Calculated properties

Crystal & Space group & System & measured & Functional & Remark & Bulk elastic modulus [GPa] \\
\hline
Ga$_3$Ru$_7$ & C2/m, #12 & - & - & PBEsol & - & 258 \\
Co$_2$B & I4/mcm, #140 & - & - & HSE06 & - & 264 \\
Hg$_3$Cd$_3$Se$_5$Te & C2/m, #12 & - & - & MACE-MPA-0 (machine-learned potential) & - & 41 \\
C$_{18}$H$_{10}$F$_2$N$_2$ & P2$_1$/c, #14 & - & - & rVV10 & - & 14 \\
CuPt$_4$Fe$_3$ & P4/mmm, #123 & - & - & PBEsol & - & 229 \\
Ga$_3$CuSc$_3$Ge$_2$ & P$\bar{6}$2m, #189 & - & - & MACE-MPA-0 (machine-learned potential) & - & 95 \\
Sn$_2$Mn$_5$Si & Cmmm, #65 & - & - & PBEsol & - & 189 \\
Mo$_5$Sc & C2/m, #12 & - & - & r2SCAN & - & 209 \\
Ga$_2$TiZn & P4/mmm, #123 & using the MgTiGa$_2$ cell parameters & - & HSE06 & - & 78 \\
GaBAs$_2$ & P$\bar{4}$m2, #115 & - & - & MACE-MPA-0 (machine-learned potential) & - & 80 \\
ordered CdSnS$_{1.5}$Se$_{0.5}$ & R$\bar{3}$m, #166 & - & - & PET-OMAD-S (machine-learned potential) & - & 65 \\
Ba2Zn3 & R-3m & - & - & MACE-MPA-0 (machine-learned potential) & - & 18 \\
AgYSe$_2$ & C2/m, #12 & - & - & PBEsol & - & 47 \\
ZrFeSi & P4/nmm & on the lattice of LuFeSi & - & MACE-MPA-0 (machine-learned potential) & - & 75 \\
LaO$_4$Pd & P$\bar{1}$ & - & - & PET-OMat-S (machine-learned potential) & - & 88 \\
orthorhombic Zr$_3$N$_4$ & - & - & Zr3N4 (cubic (c-Zr3N4), I-43d): bulk modulus 219 GPa & MACE-MPA-0 (machine-learned potential) & - & 184 \\
FePd$_2$Co$_2$ & I4mm, #107 & - & - & r2SCAN & doubtful: it relaxed to a cell whose proportions differ from the given one's by over 8% & 185 \\
Ni$_5$USi$_3$ & P4/mmm, #123 & - & - & PBEsol & - & 189 \\
Co$_5$Cu & C2/m, #12 & - & - & SevenNet-l3i5 (machine-learned potential) & - & 177 \\
ScPtCu2 & P4/mmm & - & - & r2SCAN & - & 146 \\
Pb$_4$GeS$_2$Se$_3$ & R$\bar{3}$m, #166 & - & - & r2SCAN & - & 56 \\
Ba3SiS & Imma & - & - & MACE-MPA-0+D3(BJ) (machine-learned potential) & - & 32 \\
Zn$_2$LaSi$_2$N & P4/mmm, #123 & - & - & MACE-MPA-0 (machine-learned potential) & - & 111 \\
TiCs$_2$ClBr$_5$ & I4mm, #107 & using the Cs$_2$HfClBr$_5$ cell parameters & - & PBEsol & - & 8 \\